Simulation summary

HfF4 (100), ligand transfer F* + TiCl4 → Cl* + TiFCl3, which hands Cl to a top Hf atom (originally bonded to 6 F; already with 1 Cl in place of as many F), 1.52 nm² supercell / r2SCAN+rVV10 / length of the new Cl-Hf bond in the product: 2.41 Å